r2SCAN meta-GGA run on BaSnB12 in Fm-3m, No. 225 finished: bandgap pressure coefficient α_P = -17.4 meV/GPa, calculated band-gap deformation potential dE_g/d ln V = 2.67 eV, calculated direct-gap volume deformation potential a_V = 2.67 eV, K = 153 GPa